Computed values

Formula  System  Functional  Remark  HOMO level of the slab's upper half relative to vacuum [eV]  LUMO level of the upper half of the slab relative to vacuum [eV]
a rearranged form of bare β-Si3N4(0001), after replacing 2 N by 3 O at 5.3 places per nm²  1.50 nm² cell  r2SCAN+rVV10  a rebuilt layer, which a real surface needn't reach; the slab may be too thin  -7.08  -3.19
a-HfO₂ (6.7 OH/nm²) with 6.7 HCl/nm² adsorbed  1.20 nm² surface cell  r2SCAN+rVV10  a rebuilt layer, which a real surface needn't reach; one patch of a glass that a learned potential made  -7.43  -3.14
Si(110):H (one H per top Si atom) after 2.4 nm⁻² of the H is displaced by Cl  1.25 nm² surface cell  r2SCAN+rVV10  this method missed its lab check on level shifts  -5.29  -4.07
rearranged OH-terminated amorphous Al₂O₃ after adsorption of 0.9 HCl/nm²  1.11 nm² surface cell  r2SCAN+rVV10  a rebuilt layer, which a real surface needn't reach; one patch of a glass that a learned potential made  -6.82  -2.45
Cl-substituted hydroxylated β-Ga₂O₃(010) (2.9 OH/nm² replaced, out of 5.8 terminal and 5.8 bridging OH/nm²)  1.37 nm² surface cell  r2SCAN+rVV10  -  -7.79  -4.34
initially bare Si0.5Ge0.5(100), with buckled dimers (p(2×2)), after adsorbing 1.6 F per nm²  1.23 nm² surface cell  r2SCAN+rVV10  one random arrangement of the alloy; this method missed its lab check on level shifts  -5.56  -4.94
initially clean GaN(101̄0) with 3.0 adsorbed HCl molecules per nm²  0.99 nm² surface cell  r2SCAN+rVV10  -  -7.00  -4.08
initially unpassivated AlN(101̄0) with hydrogen adsorbed to an areal density of 2.2 atoms/nm²  0.93 nm² surface cell  HSE06//r2SCAN+rVV10  -  -6.42  -2.33
fluorinated (0001) face of wurtzite-phase ZnO carrying 5.6 bridging fluorine atoms per square nanometer, after adsorbing 5.5 molecules of HF per square nanometer  1.08 nm² surface cell  HSE06//r2SCAN+rVV10  a rebuilt layer, which a real surface needn't reach; the polar slab has an unscreened field  -6.49  -2.57
initially bare α-quartz SiO2(0001), closed by siloxane bridges, after adsorbing 3.5 HF per nm²  1.44 nm² cell  r2SCAN+rVV10  a rebuilt layer, which a real surface needn't reach  -8.39  -1.92
hydroxylated rutile SnO2(110), with 4.7 terminal OH and 4.7 bridging OH per nm², after adsorbing 1.6 HCl per nm²  1.29 nm² surface cell  HSE06//r2SCAN+rVV10  sensitive to the slab's thickness  -8.39  -5.13
initially clean InP(110) with 4.1 adsorbed HF molecules per nm²  1.47 nm² surface cell  HSE06//r2SCAN+rVV10  a rebuilt layer, which a real surface needn't reach; r2SCAN+rVV10 missed its lab check on level shifts  -6.27  -4.00
(111)-oriented bixbyite In₂O₃ with 5.1 oxygen atoms per nm² of its clean surface exchanged for fluorine at 2 F per O  1.78 nm² surface cell  HSE06//r2SCAN+rVV10  a rebuilt layer, which a real surface needn't reach  -8.42  -5.43
hydroxylated bixbyite Y₂O₃(111), with 3.1 bridging OH per nm², after replacing 0.5 OH per nm² by Cl  1.94 nm² surface cell  HSE06//r2SCAN+rVV10  -  -6.13  -1.22
fluorinated monoclinic ZrO₂(001), with 7.5 bridging F per nm², after adsorbing 0.9 HF per nm²  1.07 nm² surface cell  HSE06//r2SCAN+rVV10  -  -9.06  -3.44
bare α-MoO3(010)  1.29 nm² cell  r2SCAN+rVV10  the slab may be too thin  -8.90  -6.58
4H-SiC(0001), with one H on each top Si atom, after adsorbing 1.0 HCl per nm²  0.98 nm² surface cell  HSE06//r2SCAN+rVV10  a rebuilt layer, which a real surface needn't reach; on the hexagonally stacked one of this polytype's two terraces; r2SCAN+rVV10 missed its lab check on level shifts  -6.89  -3.25
pristine a-InGaZnO₄ after adsorption of 15.5 H/nm²  1.16 nm² surface cell  r2SCAN+rVV10  a rebuilt layer, which a real surface needn't reach; electrons probably enter the slab's conduction band, so it's sensitive to the cell and method; one patch of a glass that a learned potential made  -4.48  -4.08
initially clean MgO(100) with 0.7 adsorbed HF molecules per nm²  1.41 nm² surface cell  r2SCAN+rVV10  -  -5.99  -1.33
clean p(2×2)-reconstructed Ge(100) surface with asymmetric (buckled) dimers after uptake of 1.6 N atoms/nm²  1.28 nm² surface cell  r2SCAN+rVV10  a rebuilt layer, which a real surface needn't reach; this method missed its lab check on level shifts  -5.01  -4.28
rearranged OH-terminated amorphous Ta₂O₅ after adsorption of 3.1 HF/nm²  1.27 nm² surface cell  r2SCAN+rVV10  one patch of a glass that a learned potential made  -7.41  -3.48
initially bare rutile-phase TiO₂(110) with O replaced by F (2 F per O) at an areal density of 7.8 O nm⁻²  1.15 nm² surface cell  HSE06//r2SCAN+rVV10  a rebuilt layer, which a real surface needn't reach; sensitive to the slab's thickness  -9.92  -6.14